We ran rev-vdW-DF2 on WI$_{3}$(ads) → WI$_{2}$(ads) + I(ads) on the W(110) surface (remark: this method puts whole depositions too far uphill; a bond is so stretched that an adsorbate may be little more than its pieces) and found that its energy change of the surface reaction, each species adsorbed on its own is -0.42 eV.
When the reaction Ti(N(CH3)2)2NCl* → Ti(N(CH3)2)2N* + Cl* on N/Ti-terminated TiN(100) is calculated with optB88-vdW//rev-vdW-DF2 (remark: this method puts whole depositions too far uphill), the energy change of the surface reaction, each species adsorbed on its own is 0.59 eV.
We ran optB88-vdW//rev-vdW-DF2 on the reaction Al(CH3CH(CH2)CH3)(hfac)* → Al(CH3CH(CH2)CH3)* + hfac* on Al-terminated θ-CuAl2(001) (hfac: hexafluoroacetylacetonate) (remark: this method puts whole depositions too far uphill; the surface itself rearranges) and found that its energy change of the surface reaction, each species adsorbed on its own is 0.46 eV.
When the reaction Mo(acac)* + O* → Mo* + CH3C(O)2CHC(CH3)O* on Mo(321) (acac: acetylacetonate) is calculated with optB88-vdW//rev-vdW-DF2 (remark: this method puts whole depositions too far uphill), the energy change of the surface reaction, each species adsorbed on its own is 1.14 eV.
When the reaction O-[C4H12NSi]* + HfCp(NMe2)3 → O-Hf(C5H5)(NMe2)2* + [C4H12NSi]NMe2 (HfCp(NMe2)3 = (cyclopentadienyl)tris(dimethylamido)hafnium) at a full inhibitor layer of bis(dimethylamino)dimethylsilane (bound by SiMe2(NMe2)2 + H* → SiC4H12N* + C2H7N; 1.7 per nm²) on a-HfO$_{2}$ slab with 6.7 surface OH per nm² (1.19 nm² cell) is calculated with optB88-vdW//r2SCAN+rVV10 (remark: not checked against measurements; one patch of a glass that a learned potential made; other bonds change too), the energy of the adsorbed products relative to the separated reactants is -0.48 eV and the reaction energy to the fully separated products, referenced to the separated reactants is -0.06 eV.
We ran RPBE//rev-vdW-DF2 on CCHCH$_{2}$CCCHCHC(ads) → CHCHCCCH$_{2}$CHC(ads) + C(ads) on Ir(111) (remark: not checked against measurements) and found that its energy change of the surface reaction, each species adsorbed on its own is 0.49 eV.
We ran r2SCAN+rVV10//rev-vdW-DF2 on bond cleavage in N$_{2}$H$_{4}$* to yield NH$_{2}$NH* and H* on Ru(0001) with an acetylacetonate adlayer of 1.9 ligands nm⁻² (1.59 nm² cell, acac: acetylacetonate) (remark: not checked against measurements) and found that its energy change of the surface reaction, each species adsorbed on its own is 0.08 eV.
We ran r2SCAN+rVV10//rev-vdW-DF2 on the reaction Co(Me-amd)* → Co* + Me-amd* on Co/Si-terminated CoSi(100) (Me-amd: N,N'-dimethylacetamidinate) (remark: this method puts whole depositions too far uphill; the energy of spin polarization is rev-vdW-DF2's; the slab's lower magnetic state isn't used) and found that its energy change of the surface reaction, each species adsorbed on its own is 0.44 eV.
When N loss from CH$_{2}$N* to give CH$_{2}$* and N* on Si-terminated C49-TiSi$_{2}$(021) (a axis shortest, b axis longest) is calculated with optB88-vdW//rev-vdW-DF2 (remark: not checked against measurements), the energy change of the surface reaction, each species adsorbed on its own is -0.64 eV.
When the reaction Ru(EtCp)2 → C14H17Ru* + H* (by C-H scission; Ru(EtCp)2 = bis(ethylcyclopentadienyl)ruthenium) at a full inhibitor layer of pyrrole (bound by pyrrole → C4H4N* + ½ H2; 4.0 per nm²) on clean copper (111) surface (1.48 nm² cell) is calculated with r2SCAN+rVV10 (remark: not checked against measurements; a product has no bond to the surface, and might desorb), the energy of the adsorbed products relative to the separated reactants is 0.18 eV.
We ran r2SCAN+rVV10//rev-vdW-DF2 on C$_{2}$H$_{5}$(a) → CH$_{3}$(a) + CH$_{2}$(a), Al$_{3}$Sc(111), Al/Sc termination (remark: not checked against measurements) and found that its energy change of the surface reaction, each species adsorbed on its own is -0.33 eV.
When the reaction Ru(EtCp)(NC4H4) → Ru(NC4H4)* + EtCp* (Ru(EtCp)(NC4H4) = (ethylcyclopentadienyl)(pyrrolyl)ruthenium) on hydroxylated monoclinic ZrO$_{2}$(-111) facet bearing 4.5 bridging OH groups per square nanometer (1.33 nm² cell) is calculated with rev-vdW-DF2//r2SCAN+rVV10 (remark: not checked against measurements), the energy of the adsorbed products relative to the separated reactants is 1.38 eV.